Simulation summary

molecular O2 at an interstitial site in a-In-Zn-O (In:Zn atomic ratio 1:2), void-edge site that at charge 0 holds triplet O2 bound end-on to In, O–In = 2.62 Å, distal O not bonded to a metal
functional: HSE06 (relaxed in HSE06)
remark: a learned potential made the glass; not checked against measurements, and a related check on crystals missed; one site in one model
E_CBM - E(0/−2): 0.54 eV
E_CBM - E(0/−1): 0.69 eV
E_CBM - E(−1/−2): 0.39 eV

O-O dimer formed by self-trapped holes (peroxide, defect charge +2) in a-Ga2O3, on atoms within a few Å of an O site at the top of the valence band, originally bonded to Ga at 1.84 Å, Ga at 1.90 Å
functional: HISS
remark: a learned potential made the glass; not checked against measurements, and a related check on crystals missed; one site in one model; includes a lasting rearrangement of the glass
E_CBM - E(+2/0): 2.86 eV
E(+2/0) - E_VBM: 1.62 eV

interstitial O in amorphous In-Ga-Zn oxide (In:Ga:Zn = 1:2:1), at a site where it rests at charge 0 as a peroxide ion, with O bonded to Ga at 1.91 Å, Ga at 2.11 Å, and O bonded to Ga at 1.95 Å, Zn at 2.03 Å
functional: HSE06 (relaxed in HSE06)
remark: a learned potential made the glass; not checked against measurements, and a related check on crystals missed; the RPA puts such levels lower in energy; one site in one model; includes a lasting rearrangement of the glass
E_CBM - E(0/−2): 0.94 eV

oxygen interstitial in melt-quenched amorphous InGaZnO4 (270 K/ps), at a site where it rests at charge 0 as a peroxide ion, with O bonded to Ga at 1.84 Å, Zn at 2.01 Å, and O bonded to In at 2.13 Å
functional: hybrid DFT (HSE06)
remark: a learned potential made the glass; not checked against measurements, and a related check on crystals missed; the RPA puts such levels lower in energy; one site in one model
E_CBM - E(0/−2): 0.99 eV

an O vacancy in amorphous In-Ga oxide (In:Ga = 1:1), 180-atom sample no. 6
functional: HISS
remark: a learned potential made the glass; not checked against measurements
CTL (+2/0) depth from the CBM, most stable site at each charge: -0.29 eV

nitrogen substituting for oxygen in amorphous indium gallium oxide with In:Ga = 3:1, O site originally coordinated by Ga (1.82 Å) and two In (2.23 and 2.24 Å)
functional: hybrid DFT (HSE06)
remark: a learned potential made the glass; not checked against measurements, and a related check on crystals missed; the RPA puts such levels lower in energy; one site in one model
E_CBM - E(+1/−1): 0.47 eV

nitrogen incorporated in place of oxygen in an amorphous oxide of In, Ga and Zn in the atomic ratio 4:2:3, O site originally coordinated by Zn (1.90 Å) and two In (2.05 and 2.19 Å)
functional: DD-PBE0
remark: a learned potential made the glass; not checked against measurements, and a related check on crystals missed; a single hole may be bound too weakly; one site in one model; may include the glass's own relaxation
E_CBM - E(+1/0): 0.83 eV
E_CBM - E(0/−1): 1.01 eV
E(+1/0) - E_VBM: 2.27 eV
E(0/−1) - E_VBM: 2.08 eV

oxygen interstitial defect in amorphous In-Ga-Zn oxide of metal composition In:Ga:Zn = 2:3:1, at a site where it rests at charge 0 as a peroxide ion, with O bonded to In at 2.12 Å, In at 2.19 Å, and O bonded to Ga at 2.00 Å, Ga at 2.03 Å
functional: DD-PBE0
remark: a learned potential made the glass; not checked against measurements, and a related check on crystals missed; one site in one model
E_CBM - E(0/−2): 1.65 eV
E(0/−2) - E_VBM: 2.09 eV

chlorine incorporated in place of oxygen in an amorphous oxide of In, Ga and Zn in the atomic ratio 10:1:1, in place of an O atom that had three In nearest neighbors at 2.01, 2.12 and 2.14 Å
functional: HSE06 (relaxed in HSE06)
remark: a learned potential made the glass; not checked against measurements; one site in one model
E_CBM - E(+1/−1): -0.76 eV

N_O in a-In2O3, at an O position whose bonds to In were 2.12, 2.13, 2.26 and 2.36 Å long before the defect was created
functional: DD-PBE0
remark: a learned potential made the glass; not checked against measurements, and a related check on crystals missed; a single hole may be bound too weakly; one site in one model
E_CBM - E(+1/0): 0.59 eV
E_CBM - E(0/−1): 0.92 eV
E(+1/0) - E_VBM: 1.90 eV
E(0/−1) - E_VBM: 1.58 eV

Cl on O's site in amorphous In-Ga oxide (In:Ga = 1:2), at an O site originally bonded to Ga at 1.94 Å, Ga at 1.97 Å, In at 2.19 Å
functional: DFT (r2SCAN)
remark: a learned potential made the glass; not checked against measurements; one site in one model; includes a lasting rearrangement of the glass
E_CBM - E(+1/−1): -1.03 eV

nitrogen incorporated in place of oxygen in an amorphous oxide of In, Ga and Zn in the atomic ratio 2:1:3, at an O position whose bonds to In were 2.19, 2.22, 2.23 and 2.25 Å long before the defect was created
functional: hybrid DFT (HSE06)
remark: a learned potential made the glass; not checked against measurements, and a related check on crystals missed; the RPA puts such levels lower in energy; one site in one model
E_CBM - E(+1/−1): 0.75 eV